With r2SCAN+rVV10, we obtain for the reaction Ti-O + HF → Ti-F + H-O of one molecule with one Ti-O bond in SrTiO3 (amorphous) (average of 3 typical bonds) (remark: this method missed its lab check on reaction energies; a learned potential made the glass; the search is unsure in glasses with a metal; many such bonds gave no path; at some sites the attacked bond doesn't fully break) an energy of reaction from the separated gas molecule and glass, negative when energetically favored of -1.07 eV.
Calculations on CH3CH2I* → C2H5* + I* on Cp-precovered Rh(111) (1.9 Cp/nm²) (supercell area of 1.57 nm²) with optB88-vdW//rev-vdW-DF2 (remark: not checked against measurements) yield a ΔE of reaction with adsorbates at infinite separation of -1.35 eV.
With HSE06-D3(BJ)//r2SCAN+rVV10 with a ωB97M-V cluster correction, we obtain for the etch step (*Ge)Ge(OH)3 + H2O(g) → *GeH + Ge(OH)4(g) (H2O breaking the last Ge-Ge back bond; once the site has reacted with 2 H2O) on Ge(100)-(2×1), with one H on each dimer atom (1.28 nm² cell) (remark: not checked against measurements; may include the relief of strain in an etched pit) a relative energy of the separated products (separated reactants = 0) of 0.27 eV, a relative energy of the adsorbed product state (separated reactants = 0) of -0.28 eV and a desorption energy of the gas-phase product of 0.55 eV.
With rev-vdW-DF2, we obtain for NH3* → NH2* + H* on Mo(110) already carrying 1.8 × 10¹⁴ CH2CHCHCH2/cm² (supercell area of 1.12 nm²) (remark: not checked against measurements; the layer has a lower arrangement that the search missed) a ΔE of reaction with adsorbates at infinite separation of -1.14 eV.
With HSE06-D3(BJ)//r2SCAN+rVV10 with a ωB97M-V cluster correction, we obtain for the etch step (*Ge)2SiCl2 + Cl(g) → (*Ge)SiCl3 + *Ge• (Cl• breaking the Si-Ge back bond, from the Si side; once the site has reacted with 1 Cl2) on Si0.5Ge0.5(100)-(2×1), with one Cl on each dimer atom (at a site where one Si atom starts bonded to Cl at 2.03, Cl at 2.09, Ge at 2.37, Ge at 2.43 Å, 1.22 nm² cell) (remark: not checked against measurements; includes the strain of a crowded layer; one random arrangement of the alloy; the path was followed in a higher electronic state; without the halogen atom's spin-orbit coupling) a ΔE from the separated reactants to the product of -2.77 eV.
Calculations on the etch step *NiI + *I → NiI2(g) (the Ni is an adatom, and takes I from the terrace) on Ni(111) at a terrace loading of 1.2 I/nm² (0.83 nm² supercell) with rev-vdW-DF2//r2SCAN+rVV10 (remark: not checked against measurements; the open-shell product is less sure) yield a reaction energy to the separated products of 3.79 eV and an E_des of the gaseous product of 4.08 eV.
Calculations on the reaction Si3H8* → SiH3SiH2* + SiH3* on Si-terminated Mo3Si(110) precovered with 3.0 CO per nm² (1.35 nm² cell) with RPBE//rev-vdW-DF2 (remark: not checked against measurements; it may split as it lands; an adsorbate has partly split) yield a ΔE of reaction with adsorbates at infinite separation of -1.02 eV.
With rev-vdW-DF2, we obtain for the reaction SiH2Cl2* → SiHCl2* + H* on Co/Si-terminated CoSi(100) precovered with 3.4 CH2CHCH2 per nm² (1.17 nm² cell) (remark: not checked against measurements; the layer rearranges into a higher form than its reference, and a lower one may exist; an adsorbed state may be short-lived; it may split as it lands) a ΔE of reaction with adsorbates at infinite separation of -0.07 eV.